First-principles data

- Ac2Pu2O7 (Fd-3m, No. 227): DFT-HSE06 computed band gap 3.1 eV